{"compound": "pristine anatase TiO2(101)", "system": "surface Ti atom (bonded to 5 O and H; 0.8 Å below the adsorbate-free surface's top heavy atom) beside intact adsorbed SiHMe3, adsorbed at an areal density of 0.86/nm²", "method": "r2SCAN ΔSCF on r2SCAN+rVV10 geometries", "remark": "its lab check passed, but had no case like this; less sure for a transition metal in a compound", "Ti 2p3/2 chemical shift referenced to the substrate's own Ti 2p3/2 line [eV]": -0.12, "initial-state term of ΔEB(Ti 2p3/2) relative to the substrate line [eV]": -0.31, "final-state relaxation term in BE(Ti 2p3/2) − BE(substrate Ti 2p3/2) [eV]": 0.19}